Simulation summary

Calculations on Bi₂B₈O₁₅ (bismuth octaborate) (P1̄) with r2SCAN yield an E_form of -2.3 eV atom⁻¹.

Calculations on a random substitutional alloy of LaₓY₁₋ₓVO₄ (x = 0.25) (I4₁/amd) with r2SCAN yield an E_form of -3.3 eV atom⁻¹.

Calculations on IrCl₆F₂ (P2₁/c) with r2SCAN+rVV10 yield an E_form of -0.7 eV atom⁻¹.

Calculations on Ag₆Mo₁₀O₃₃ (P1̄) with r2SCAN yield an E_form of -1.7 eV atom⁻¹.

With r2SCAN, we obtain for BaSr₃In (P2₁/c) an E_form of -0.2 eV atom⁻¹.

Calculations on Sr₃Fe₂O₅ (Immm) with r2SCAN+U yield an E_form of -2.5 eV atom⁻¹.

Calculations on a random alloy of Mo0.256W0.744S2 (R3m) with r2SCAN+rVV10 yield an E_form of -0.9 eV atom⁻¹.

Calculations on a random substitutional alloy of Ir₁₋ₓAuₓ (x = 0.508) (Fm3̄m) with r2SCAN yield an E_form of 0.4 eV atom⁻¹.

With r2SCAN, we obtain for a random substitutional alloy of Bi₂O₂Te₀.₈₇₅Se₀.₁₂₅ (I4/mmm) an E_form of -1.0 eV atom⁻¹.

With r2SCAN, we obtain for TiNb3O6 (R-3) an E_form of -2.8 eV atom⁻¹.

Calculations on a random alloy of AlSb0.636As0.364 (F-43m) with r2SCAN+rVV10 yield an E_form of -0.3 eV atom⁻¹.

Calculations on Tl₂AgBr₂Cl (Cmc2₁) with r2SCAN+rVV10 yield an E_form of -0.8 eV atom⁻¹.